Computed values

At the DFT-r2SCAN level, an In atom (bonded to 4 O; to 5 O without the defect; 2.29 Å from the defect) at an O vacancy (charge +2; the missing O was bonded to 2 In and 1 Zn; nearest metals In at 1.9 Å, In at 2.3 Å, Zn at 2.4 Å, Ga at 3.4 Å and Ga at 3.5 Å) in amorphous InGaZnO4 (a-InGaZnO4) (remark: such values missed their lab check, which had only other elements; a learned potential made the glass; includes a lasting rearrangement of the glass) shows a quadrupole coupling C_Q of ¹¹⁵In of 205 MHz and a field-gradient asymmetry η of 0.39. At the DFT-r2SCAN level, an In atom (bonded to 6 O; 2.76 Å from the defect) at interstitial H (charge -1; as H on metal; nearest metals Zn at 1.6 Å, In at 1.9 Å, Zn at 2.4 Å, Zn at 2.7 Å and In at 2.8 Å) in amorphous In-Zn oxide (In:Zn = 1:1) (remark: such values missed their lab check, which had only other elements; a learned potential made the glass; usually not the lowest form at this charge) shows a quadrupole coupling C_Q of ¹¹⁵In of -207 MHz and a field-gradient asymmetry η of 0.58. At the HSE06 on r²SCAN geometries level, an In atom (bonded to 5 O; 3.65 Å from the defect) at an O vacancy holding one H (charge +1; as H on metal; the missing O was bonded to 1 In and 2 Ga; nearest metals Ga at 1.8 Å, In at 2.0 Å, Ga at 2.7 Å, Zn at 3.2 Å and In at 3.3 Å) in In-Ga-Zn oxide (amorphous, 2:1:1 metal atomic ratio) (remark: such values missed their lab check, which had only other elements; a learned potential made the glass) shows a quadrupole coupling C_Q of ¹¹⁵In of 281 MHz. According to LAK on r²SCAN geometries, an In atom (bonded to 6 O; 3.92 Å from the defect) at interstitial H (charge +1; as a hydroxyl; nearest metals Zn at 2.2 Å, Zn at 2.3 Å, In at 2.7 Å, In at 2.7 Å and In at 2.8 Å) in amorphous In-Ga-Zn oxide (In:Ga:Zn = 4:1:1) (remark: such values missed their lab check, which had only other elements; a learned potential made the glass; includes a lasting rearrangement of the glass; the sign means little, as η is near 1) has a quadrupole coupling C_Q of ¹¹⁵In of 168 MHz.